Calculated properties

At the r2SCAN level, an In atom (bonded to 5 O; 2.68 Å from the defect) at interstitial H (charge -1; as H on metal; nearest metals In at 1.9 Å, In at 1.9 Å, Zn at 2.3 Å, In at 2.7 Å and Ga at 3.3 Å) in amorphous indium gallium zinc oxide with an atomic ratio of In:Ga:Zn = 3:2:1 (remark: such values missed their lab check, which had only other elements; a learned potential made the glass; usually not the lowest form at this charge) shows a ¹¹⁵In quadrupolar coupling constant C_Q of 211 MHz and an electric field gradient asymmetry parameter of 0.45.